Crystal & Case & Method & Remark & QCC C_Q for In-115 [MHz] \\
\hline
a-InGaZnO$_4$ at a low density of 4.75 g/cm³ & In atom (bonded to 5 O; to 6 O without the defect; 2.94 Å from the defect) at interstitial H (charge -1; as a hydroxyl; nearest metals Zn at 2.4 Å, In at 2.7 Å, In at 2.8 Å, Zn at 2.9 Å and In at 2.9 Å) & HSE06 on r²SCAN geometries & such values missed their lab check, which had only other elements; a learned potential made the glass; metals trap two of the electrons, and in HSE06 such forms are almost never as stable as charge +1; includes a lasting rearrangement of the glass; the sign means little, as η is near 1 & 89 \\